Calculated properties

Q: What does r2SCAN with HSE06 band edges give for the RhSi/Si(001) metal-semiconductor junction, with segregated Li (remark: this method failed its lab check)?
A: The electron barrier height is 0.65 eV and the hole barrier height is 0.47 eV.